Calculated properties

formula & symmetry & method & interband ε2 (0.5 eV) & interband ε2 (0.75 eV) & interband ε2 (1 eV) & interband ε2 (1.25 eV) & interband ε2 (1.5 eV) & interband ε2 (2 eV) \\
\hline
rhombohedral La2Rh3Ga & R-3m & r2SCAN & 34 & 32 & 35 & 34 & 28 & 26 \\